Crystal, Space group, Case, observed, Functional, Remark, Result
MgCu2SiS4, Pmn21, -, band gap 3.2 eV (orthorhombic), DFT-HSE06, -, theoretical band gap 3.10 eV
TaNi₆In, P6̄m2, -, -, PET-OMat-S (machine-learned potential), -, shear modulus (Hill average) 69.25 GPa; Young's modulus (Hill average) 185.0 GPa; elastic constant C11 284.9 GPa; elastic constant C12 148.1 GPa; elastic constant C13 124.2 GPa; elastic constant C33 326.9 GPa
BeHg2ZnTe4, Pmm2, -, -, MACE-MPA-0 (machine-learned potential), -, shear modulus (Hill average) 17.44 GPa; Young's modulus (Hill average) 45.80 GPa; Poisson's ratio (Hill average) 0.313; longitudinal speed of sound in a polycrystal 3.129 km/s; transverse speed of sound in a polycrystal 1.632 km/s; elastic Debye temperature 172.6 K
ScAg₂Sb, P4/mmm, -, -, DFT-r2SCAN, -, "resistivity times mean free path, ρλ (in the basal plane) 18.22 10⁻¹⁶ Ω m²; resistivity times mean free path, ρλ (along c) 41.27 10⁻¹⁶ Ω m²"
TaPd6Al, P4/mmm, -, -, r2SCAN+SOC, -, volume 14.8 Å³ per atom
Hg₃Mg₅S₅Se₃, P3m1, -, -, PET-MAD-S 1.6 (machine-learned potential), -, energy of formation -1.08 eV per atom
Ca₂PtIn, P4/mmm, -, -, OFR2, doubtful, mean Fermi velocity 6.518 10⁵ m/s
MoIr2CuAl4, P4mm, -, -, PET-OMat-S (machine-learned potential), -, volume 14.0 Å³ per atom
NbNi₄, I4/m, -, -, DFT-r2SCAN, -, resistivity at 300 K 45.8 μΩ cm
KTlI₂, R3m, -, -, DFT-PBEsol, -, lowest optical phonon at the zone centre (negative if imaginary) 43.06 cm⁻¹; mean electronic relative permittivity 4.141; long-wavelength refractive index (mean over directions) 2.035; birefringence (extraordinary less ordinary index) -0.019
TiPtNiZn, I-4m2, -0.75% uniaxial strain along [100], -, SevenNet-0 (machine-learned potential), -, lowest optical phonon at the zone centre (negative if imaginary) 77.21 cm⁻¹
Hf₃Pd₂, I4/mmm, -, -, DFT-r2SCAN, -, volume 19.1 Å³ per atom